Simulation summary

Formula  Symmetry  Method  Remark  Energy of mixing from SnGeTe2 and SnGeSe2 in the Pm structure [meV/atom]
Sn2Ge2Te3Se  Cm  HSE06  doubtful: it includes the strain energy of another functional's geometry  3.808